Computed values

BEEF-vdW predicts that Al<sub>8</sub>CoRhRu<sub>6</sub> (space group Cmmm, No. 65) (remark: doubtful) has a density of states within about 0.4 eV of the Fermi energy of 0.672 states/eV per atom.
r²SCAN gives Na substituting for Ta in Ta2N (space group P-31m) (1 in 18) a density of states within about 0.4 eV of the Fermi energy of 0.299 states/eV per atom.